At the r2SCAN+rVV10 level, one Cs atom on free-standing graphene with a six-atom hole (one ring) (at the transition state for passing through) shows a vertical distance from the sheet midplane of 0.00 Å, a net atomic charge of Cs from Bader analysis of 0.84 e, a Hirshfeld atomic spin moment, Cs of 0.07 μ_B, a total magnetisation of 1 μ_B, a distance of closest approach between Cs and C atoms of 2.85 Å and a deformation energy of the sheet of 0.15 eV. At the r2SCAN+rVV10 level, one Hf atom on free-standing graphene with a divacancy whose 4 rim atoms are alternately substituted by N and O (in the ground-state configuration) shows a vertical distance from the sheet midplane of 0.27 Å, a net atomic charge of Hf from Bader analysis of 2.30 e, a Hirshfeld atomic spin moment, Hf of 0.00 μ_B, a total magnetisation of 0 μ_B, a distance of closest approach between Hf and O atoms of 1.95 Å and a distance of closest approach between Hf and N atoms of 2.08 Å.